Task: estimate the r2SCAN result for Al on Y's site next to Al on Y's site in cubic Y2O3 in Ia-3 (in its lowest form at each charge) (remark: the supercell may bias an open shell's anisotropy; unreliable, as a carrier is only weakly bound; not checked against measurements).
Answer: lower bound over defect orientations of the formation energy change per unit tensile biaxial strain in the (001) plane, charge -1, Fermi level at VBM 163 meV/%, upper bound over defect orientations of the formation energy change per unit tensile biaxial strain in the (001) plane, charge -1, Fermi level at VBM 302 meV/%, dE_f/dε for uniaxial stress ∥ [110] (ε > 0 in tension, q = -1, E_F = E_VBM, min. over orientations) 31 meV/% and strain coefficient of the formation energy (tension positive) for uniaxial loading along [110] with free lateral relaxation, most positive over orientations, charge -1, Fermi level at E_V 167 meV/%

Q: What does HSEsol give for the lithium-hafnium pair (Li_{Ga}–Hf_{Ga}) in β-gallia (lowest-energy configuration for each charge state) (remark: the supercell may bias an open shell's anisotropy; not checked against measurements)?
A: The strain derivative of the formation energy in charge state 0 under tensile biaxial strain in the (001) plane is -151 meV/% and the formation energy change per unit tensile strain under [100] uniaxial stress, defect charge 0 is -45 meV/%.

Task: estimate the DD-r²SCAN result for the zirconium-hafnium pair (Zr_{Si}–Hf_{Si}) in alpha-quartz silicon dioxide (lowest-energy configuration for each charge state) (remark: the supercell may bias an open shell's anisotropy; depends on the cell's size; not checked against measurements).
Answer: strain derivative of the defect formation energy, dE_f/dε, for biaxial tension in the (001) plane, q = +1, E_F at the VBM -106 meV/%, dE_f/dε for uniaxial stress ∥ [100] (ε > 0 in tension, q = +1, E_F = E_VBM, min. over orientations) -91 meV/% and strain coefficient of the formation energy (tension positive) for uniaxial loading along [100] with free lateral relaxation, most positive over orientations, charge +1, Fermi level at E_V -4 meV/%

Task: estimate the r2SCAN result for Ba on Hf's site next to a vacancy of O in monoclinic HfO2 in P21/c (in its lowest form at each charge) (remark: the supercell may bias an open shell's anisotropy; not checked against measurements).
Answer: strain derivative of the defect formation energy, dE_f/dε, for biaxial tension in the (001) plane, q = -1, E_F at the VBM -265 meV/% and formation energy change per unit tensile strain under [100] uniaxial stress, q = -1, E_F at the valence band maximum -74 meV/%